DFT results

[GGA-PBEsol] symmetric tilt grain boundary (11-21)[1-100] in hexagonal close-packed ruthenium, T = 0 K, tension ⊥ GB, fixed transverse cell, 40-site bicrystal, min. width 4.7 Å, GB–GB distance 13 Å, E_cut = 450 eV (remark: not checked against measurements; usually a few % past an instability): theoretical tensile strength (peak normal stress) = 38.1 GPa
[HSE06 on r2SCAN geometries] ZnO (P6_3mc, no. 186), wurtzite phase, tensile loading in the [0001] direction under 8 GPa constant confining pressure, remaining stresses relaxed, stress and strain measured from the hydrostatically compressed state (remark: not checked against measurements): ideal tensile strength estimated at the r2SCAN peak strain = 39.8 GPa
[r²SCAN] Si3N4 (P31c, no. 159), α-Si3N4-type, tension along [2-1-10] under uniaxial stress (remark: this method missed its lab check): ideal tensile strength (first maximum of the true stress) = 53.0 GPa, ideal strength normalized by Young's modulus = 0.144
[RPBE] VSi2 (P6_222, no. 180), C40-type structure, tensile axis [2-1-10], uniaxial stress state (remark: the same calculation in r2SCAN missed its lab check): ideal tensile strength (first maximum of the true stress) = 27.5 GPa
[GGA-PBEsol] NbN (Fm-3m, no. 225), uniaxial tension along [100] superimposed on a constant hydrostatic tensile stress of 2 GPa, other stress components relaxed, stress and strain relative to the hydrostatic state (remark: not checked against measurements; in r2SCAN the structure is unstable, or nearly so, even before it's strained; earlier instabilities weren't tested): ideal tensile strength (first maximum of the true stress) = 30.4 GPa, engineering tensile strain at peak stress = 12.5 %
[RPBE] Σ3 (111)[1-10] symmetric tilt grain boundary in L12 Al3Sc, T = 0 K, tension ⊥ GB, fixed transverse cell, 40-site bicrystal, min. width 5.8 Å, GB–GB distance 12 Å, E_cut = 450 eV (remark: not checked against measurements; usually a few % past an instability): theoretical tensile strength (peak normal stress) = 12.4 GPa
[HSE06 on r2SCAN geometries] CdS (F-43m), in tension along [100], other stresses relaxed (remark: the same calculation in r2SCAN missed its lab check; a rough estimate, from a coarse k-mesh; in r2SCAN an instability sets in before the peak): ideal tensile strength estimated at the r2SCAN peak strain = 29.8 GPa
[RPBE] Zr substituting for Al at the Σ5 (210)[001] symmetric tilt grain boundary in CsCl-type NiAl, Zr boundary coverage Γ = 1/(0.37 nm²), extension normal to the boundary at 0 K with the in-plane lattice clamped, bicrystal with 88 sites, least width 5.7 Å and 14 Å between adjacent boundaries (remark: not checked against measurements; usually a few % past an instability): theoretical tensile strength (peak normal stress) = 16.3 GPa